RbKNb2O6 (space group R3m) was studied in AM05, where its ε$_∞$ (isotropic average) equals 5.311, its long-wavelength index of refraction (isotropic average) equals 2.304 and its Δn (n$_e$ − n$_o$) equals -0.138. Within DFT (PBEsol), ordered Cd$_{0.2}$Zn$_{0.8}$Te (space group P3m1, no. 156) (-2% isotropic strain within the (0001) plane) (remark: doubtful) is found to have an ε$_∞$ (isotropic average) of 8.827 and a long-wavelength index of refraction (isotropic average) of 2.971. Within EV93, K2AuLiS2 (space group C2/m) is found to have an ε$_∞$ (isotropic average) of 3.340 and a long-wavelength index of refraction (isotropic average) of 1.827. Within DFT (r2SCAN), Li2CdSiS2Te2 (space group Fmm2) (remark: doubtful) is found to have an ε$_∞$ (isotropic average) of 5.531 and a long-wavelength index of refraction (isotropic average) of 2.352.